With optB88-vdW//rev-vdW-DF2, we obtain for the reaction Cu(P(CH3)3)(acac)* → Cu(acac)* + P(CH3)3* on Al-terminated θ-CuAl2(001) precovered with 2.7 CH3CH(CH2)CH3 per nm² (1.83 nm² cell, acac: acetylacetonate) (remark: the same calculation in rev-vdW-DF2 missed its lab check on clean surfaces' barriers; the surface itself rearranges; a bond is so stretched that an adsorbate may be little more than its pieces; the layer rearranges into a higher form than its reference, and a lower one may exist; an adsorbed state may be short-lived; it may split as it lands; the saddle has no imaginary mode on a rigid slab; the search may have missed a lower arrangement of the layer; further bonds break past the saddle) a barrier height from the adsorbed reactant to the transition state of 0.87 eV.
Calculations on the reaction TiCpCl3* → TiCpCl2* + Cl* on Si/Ti-terminated C54-TiSi2(131) (axes a < b < c) with r²SCAN+rVV10//rev-vdW-DF2 (remark: the same calculation in rev-vdW-DF2 missed its lab check; the barrier may be too low, as DFT didn't follow the whole path; it probably has a faster way to split; the top lies below the separated reactants or products) yield a barrier height from the adsorbed reactant to the transition state of -0.01 eV and an energy of the activated complex relative to the reactant in the gas phase of -2.92 eV.
Calculations on the reaction IrCp(CO)2* → Ir(CO)2* + (Cp)* on Ir(111) with optB88-vdW//rev-vdW-DF2 (remark: the same calculation in rev-vdW-DF2 missed its lab check; an adsorbate's ring lies on the surface, and has nearly left its metal) yield a barrier height from the adsorbed reactant to the transition state of 0.43 eV.
With RPBE//rev-vdW-DF2, we obtain for the reaction SiH3Cl* → SiH3* + Cl* on Co/Si-terminated CoSi(100) precovered with 0.6 iPr-dad per nm² (1.56 nm² cell, iPr-dad: 1,4-diisopropyl-1,4-diazabutadiene) (remark: it may split as it lands) a barrier height from the adsorbed reactant to the transition state of 0.49 eV.
With rev-vdW-DF2, we obtain for SiCl4* dissociation into SiCl3* and Cl* on Si-terminated NbSi2(10-12) with 5.2 preadsorbed I atoms per nm² (1.53 nm² cell) (remark: this method missed its lab check on clean surfaces' barriers; the surface itself rearranges) a barrier height from the adsorbed reactant to the transition state of 1.21 eV, an energy of the activated complex relative to the reactant in the gas phase of 0.75 eV and a transition-state destabilization relative to the clean surface, both energies referenced to the gas (positive = less stable) of 0.71 eV.
Calculations on the reaction CH3CH(CH3)OH* → CH3C(CH3)OH* + H* on Ru(0001) precovered with 2.9 CH2CHCH2 per nm² (1.02 nm² cell) with rev-vdW-DF2 (remark: this method missed its lab check on clean surfaces' barriers) yield a barrier height from the adsorbed reactant to the transition state of 0.96 eV.
Calculations on the reaction H2* → 2 H* on Al-terminated Al3Ta(110) precovered with 3.6 N(CH3)2 per nm² (1.4 nm² cell) with optB88-vdW//rev-vdW-DF2 (remark: the same calculation in rev-vdW-DF2 missed its lab check on clean surfaces' barriers; the saddle is mainly another motion than the bond's breaking) yield a barrier height from the adsorbed reactant to the transition state of 0.93 eV, a reverse Ea relative to isolated adsorbed products of 1.43 eV and an energy of the activated complex relative to the reactant in the gas phase of 0.83 eV.
Calculations on the reaction Ti(N(CH3)2)2Cl2* → Ti(CH3NCH2)(N(CH3)2)Cl2* + H* on Al-terminated Al3Ti(110) precovered with 17.1 H per nm² (1.4 nm² cell) with RPBE//rev-vdW-DF2 (remark: the layer rearranges into a higher form than its reference, and a lower one may exist; the barrier may be far too high, as the path may not begin at the reactant's lowest pose; the search may have missed a lower arrangement of the layer; the barrier may be too low, as DFT didn't follow the whole path; the reactant is unbound in this method, so this means little) yield a barrier height from the adsorbed reactant to the transition state of 1.37 eV.
With r²SCAN+rVV10//rev-vdW-DF2, we obtain for the surface step Rh(COD)* → Rh(cyclo[CH2CH2CHCHCH2CHCHCH])* + H* on Rh(100) (cod: 1,5-cyclooctadiene) (remark: the same calculation in rev-vdW-DF2 missed its lab check) a barrier height from the adsorbed reactant to the transition state of 0.73 eV.
Calculations on MoI4* dissociation to MoI3* + I* over Si-precovered, Si-terminated Mo3Si(110) (8.9 adatoms/nm²) (1.35 nm² cell) with rev-vdW-DF2 (remark: this method missed its lab check on clean surfaces' barriers) yield a barrier height from the adsorbed reactant to the transition state of 0.13 eV, an energy of the activated complex relative to the reactant in the gas phase of -2.73 eV and a transition-state destabilization relative to the clean surface, both energies referenced to the gas (positive = less stable) of 1.05 eV.
With RPBE//rev-vdW-DF2, we obtain for the reaction Co(CH3C(O)CHC(CH2)O)(acac)* → Co(acac)* + CH3C(O)CHC(CH2)O* on Si-terminated CoSi2(111) (acac: acetylacetonate) (remark: the saddle has no imaginary mode on a rigid slab; the barrier may be too low, as DFT didn't follow the whole path; the top lies below the separated reactants or products) a barrier height from the adsorbed reactant to the transition state of -0.11 eV.
With r²SCAN+rVV10//rev-vdW-DF2, we obtain for the reaction Pt(CH3C(O)CHC(CH2)O)(acac)* → Pt(acac)* + CH3C(O)CHC(CH2)O* on Si-terminated PtSi(011) (axes b < a < c) (acac: acetylacetonate) (remark: the same calculation in rev-vdW-DF2 missed its lab check) a barrier height from the adsorbed reactant to the transition state of 0.45 eV.
Calculations on the reaction CHOH* → HCO* + H* on Si-terminated ZrSi2(021) (axes c < a < b) with rev-vdW-DF2 (remark: this method missed its lab check) yield a barrier height from the adsorbed reactant to the transition state of 0.49 eV.
With optB88-vdW//rev-vdW-DF2, we obtain for the reaction Ti(CH3)2Cp2* → Ti(cyclo[CCHCHCHCH])(CH3)2(Cp)* + H* on Si/Ti-terminated Ti5Si3(0001) (remark: the same calculation in rev-vdW-DF2 missed its lab check; the program warned about an electronic state; the barrier may be too low, as DFT didn't follow the whole path) a barrier height from the adsorbed reactant to the transition state of 0.47 eV and an energy of the activated complex relative to the reactant in the gas phase of -1.35 eV.
Calculations on the reaction Hf(NH3)F3* → Hf(NH2)(HF)F2* on Hf/N-terminated HfN(100) with rev-vdW-DF2 (remark: this method missed its lab check) yield a barrier height from the adsorbed reactant to the transition state of 1.71 eV.
With optB88-vdW//rev-vdW-DF2, we obtain for the surface reaction OH(ads) → H(ads) + O(ads) on Al-terminated Ni2Al3(10-11) (remark: the same calculation in rev-vdW-DF2 missed its lab check) a barrier height from the adsorbed reactant to the transition state of 0.82 eV.